Within DFT (PBEsol), interstitial Mg in BN (F-43m) (neutral) (remark: from a small supercell, whose images affect the defect strongly) is found to have a d(Mg–N) to the closest N atom of 1.76 Å, a radial force constant of the shortest Mg–N pair of 25.5 eV/Å², a d(Mg–B) to the closest B atom of 1.84 Å, a radial force constant of the shortest Mg–B pair of 20.7 eV/Å², a distance from Mg to each of its 2nd to 3rd closest N neighbors of 1.85 Å and a k_stretch(Mg–N) for the 2nd–3rd closest N atoms to Mg of 15.1 eV/Å².
the reaction Mo(N(CH3)2)4* → Mo(CH3NCH2)(N(CH3)2)3* + H* on Mo(321) precovered with 10.8 H per nm² (1.67 nm² cell) was studied in r2SCAN+rVV10//rev-vdW-DF2 (remark: the same calculation in rev-vdW-DF2 missed its lab check on clean surfaces' barriers; the barrier may be too low, as DFT didn't follow the whole path), where its barrier height from the adsorbed reactant to the transition state equals 0.51 eV, its apparent activation barrier, referenced to the gas-phase reactant equals -2.80 eV and its coverage-induced shift of the transition-state energy from its clean-surface value, both relative to the gas phase equals 1.46 eV.
Within harmonic transition-state theory on rev-vdW-DF2, the reaction Rh(acac)(cod)* → Rh(CH3C(O)CHC(CH2)O)(cod)* + H* on Rh(211) precovered with 7.9 NH per nm² (1.78 nm² cell, acac: acetylacetonate, cod: 1,5-cyclooctadiene) (remark: this method missed its lab check on clean surfaces' barriers; may be too fast, as any rise to the separated fragments isn't counted) is found to have a log10(k_1/s⁻¹), forward step, T = 200 °C of 0.7, a log10(k_1/s⁻¹), forward step, T = 300 °C of 2.7 and a log10(k_1/s⁻¹), forward step, T = 400 °C of 4.1.
Within PBEsol ΔSCF on r2SCAN geometries, the O_{P}-O_{P} complex in ZB indium phosphide (charge 0, atom: O with 4 In at 2.20 to 2.70 Å, part of the defect) (remark: such values missed their lab check; one k-point can split like atoms by about 0.3 eV) is found to have a ΔE_B(O 1s) relative to O_P (q = +1) of -0.72 eV.
The Hf_{Y}-Al_{Y} complex in C-type yttrium oxide (charge +1, on the Y site with 6 O at 2.25 to 2.33 Å and the Y site with 6 O at 2.28 Å) was studied in r2SCAN meta-GGA (remark: such values missed their lab check, which had only other elements), where its Y 3d ΔBE (initial state, defective minus perfect crystal, 2-atom average at 2.9 Å from the defect center) equals 0.41 eV, its Y 3d initial-state CLS (binding-energy scale, perfect-crystal reference) of one atom at a distance of 3.9 Å from the defect centre equals 0.60 eV, its Y 3d initial-state CLS (binding-energy scale, perfect-crystal reference) of one atom at a distance of 4.2 Å from the defect centre equals 0.43 eV and its Y 3d initial-state CLS (binding-energy scale, perfect-crystal reference) of one atom at a distance of 4.6 Å from the defect centre equals 0.35 eV.
A vacancy of Ga next to interstitial H in zinc-blende GaAs (F-43m) (net spin 1 μB at charge -1 and 0 μB at charge -2) was studied in r2SCAN meta-GGA (remark: from an extrapolated curve; such barriers missed their lab check, and real ones can be far lower), where its classical hole trapping barrier from configuration-coordinate potential energy curves, defect charge -2 before capture equals 0.32 eV.
Within rev-vdW-DF2, NH3(ads) → NH2(ads) + H(ads) on Ir(211) with 1.6 nm⁻² of preadsorbed hexafluoroacetylacetonate (1.82 nm² cell, hfac: hexafluoroacetylacetonate) (remark: this method missed its lab check on clean surfaces' barriers; any barrier to entering the layer is left out) is found to have an apparent activation barrier, referenced to the gas-phase reactant of -0.66 eV.
the reaction NiCp(NO)(g) + 23/2 O3(g) → Ni(s) + 5 CO2(g) + 1/2 N2(g) + 23/2 O2(g) + 5/2 H2O(g) was studied in ωB97M(2) with measured sublimation enthalpies (remark: the same calculation in ωB97M-V missed its lab check), where its ΔH_298K for the reaction equals -48.60 eV.
A Be_{Al} center in sapphire (alumina) (charge +2, spin 3/2, about C3 symmetry, nucleus: O with 1 Be at 1.58 Å and 3 Al at 1.88 to 2.05 Å, 2.76 Å from the atom with the most spin, mean of 3 alike) was studied in HSE06 hybrid DFT, where its ¹⁷O hyperfine coupling (A_xx + A_yy + A_zz)/3 equals -1.48 MHz, its axial component of the ¹⁷O hyperfine tensor, (A∥ − A_iso)/2 equals -1.92 MHz, its ¹⁷O quadrupole coupling constant equals 1.67 MHz, its η_Q equals 0.54, its net unpaired spin inside the atomic Voronoi polyhedron equals 0.035 electrons and its N_s↑ − N_s↓ in the atom's PAW sphere equals 0.001 electrons.
Within r2SCAN meta-GGA, one impact of a neutral 25 eV Kr atom on Si(100)-(2×1), with one F on each dimer atom (incident along the normal, aimed at a point 0.1 Å from the highest Si atom, on a line that passes 0.59 Å from F 1.5 Å above the top and 0.10 Å from Si at the top, slab at 0 K, at the moment of the greatest force on the projectile) (remark: not checked against measurements; one trajectory, not a mean) is found to have a potential energy with respect to the substrate at rest and the projectile at infinite separation of 5.66 eV.
Within r2SCAN ΔSCF on r2SCAN+rVV10 geometries, a surface Hf atom (bonded to 6 O, and to Cl of the adsorbate; 1.8 Å below the adsorbate-free surface's top heavy atom; one of 2 alike) beside intact adsorbed SiMeCl3 on (-111)-oriented monoclinic HfO2 after surface hydroxylation (2.3 × 10¹⁴ terminal and 2.3 × 10¹⁴ bridging OH groups/cm²) (coverage 0.76 per nm²) (remark: its lab check passed, but had no case like this; at best metastable, as a reacted form is lower; less sure for a transition metal in a compound) is found to have a Hf 4f7/2 binding energy shift relative to the substrate peak of 0.07 eV, a Hf 4f7/2 XPS shift due to initial-state effects, measured from the substrate's own peak of 0.05 eV and a relaxation contribution to the Hf 4f7/2 chemical shift with respect to the substrate peak of 0.02 eV.
Within PBEsol ΔSCF on HSE06 geometries, a Ge atom (bonded to 1 H at 1.62 Å and 3 Ge at 2.44 Å; bonded to the added H; 3.9 Å into the Ge from the interface) at interstitial H (charge -1; 5.0 Å into the Ge from the interface) in a stack of (001)Ge/GeO2 structure (remark: atoms' shifts narrowly missed their lab check; one small model of the interface) is found to have a Ge 2p CLS vs. the average BE inside defect-free Ge of -0.40 eV, an initial-state component of the Ge 2p binding-energy shift, referenced to the average peak position inside the pristine germanium of -0.46 eV and a Ge 2p XPS shift, screening part (ref. average peak position inside defect-free germanium) of 0.06 eV.